1. zincblende CdS in F4̄3m, (110) surface plane, 6.2 Å film: PET-MAD-S 1.6 (machine-learned potential) surface formation energy 0.50 J m⁻²
2. Si2GeSn in P-4m2, Sb substituting for Si, 1 in 16: PET-OMAD-S (machine-learned potential) energy of substitution 0.36 eV
3. rhombohedral In₂PSb in R3m: PET-MAD-S 1.6 (machine-learned potential) (remark: without LO-TO splitting) maximum zone-center phonon frequency (no LO-TO splitting) 297 cm^-1
4. K2NiF4-type CrSr₂O₄, (001) surface plane, 19.1 Å film: PBE surface formation energy 0.57 J m⁻²
5. orthorhombic Al₂In₃As₂Sb₃ in Imm2, (100) surface plane, 4.4 Å film: PBE IP 4.91 eV
6. Ti, (101̄0) surface slab, about 13 Å thick: PBE density of electronic states g(E) within roughly 0.2 eV on either side of the Fermi level 1.571 states/eV per atom
7. hexagonal-diamond Ge in P63/mmc, (10-10) surface, 10.4 Å film, hydrogen-capped: HSE06 IP 4.69 eV
8. orthorhombic Nb₂TaN₅ in Cmc2₁: r2SCAN (remark: doubtful: it includes the strain energy of another functional's geometry) formation energy referenced to the Cmcm phases of Ta₃N₅ and Nb₃N₅ 2.204 meV/atom
9. trigonal GaAl₅N₆ in P31m, V_Al⁰ center (site 2 of 2), 36-atom cell: r2SCAN net spin magnetisation per cell 3 μ_B, maximum atom-resolved spin moment 0.474 μ_B
10. hexagonal RuMoN₂ in P6₃/mmc: optB88-vdW density of electronic states g(E) within roughly 0.2 eV on either side of the Fermi level 0.733 states/eV per atom
11. B20 NiSi in P213, neutral Si vacancy, 32-atom cell: PBEsol density of electronic states g(E) within roughly 0.4 eV on either side of the Fermi level 0.337 states/eV per atom
12. monoclinic Sn₂GeZnO₄ in Pm: rVV10 hole effective mass (harmonic mean over directions) 0.704 m₀